Crystal, Space group, Case, Functional, D(E) averaged from about 0.2 eV below to about 0.2 eV above EF [states/eV per atom]
trigonal LaMgNi2Ga2, "P-3m1, trigonal", pressurized to 9 GPa, DFT (r2SCAN), 0.531